Calculated properties

Ga3Se3S [R-3m] by DFT (PBEsol) -> average DOS within approximately ±0.4 eV of the Fermi level 0.268 states/eV per atom, GH 19.82 GPa, E_VRH 54.09 GPa, C11 96.77 GPa, C12 49.43 GPa, C13 48.65 GPa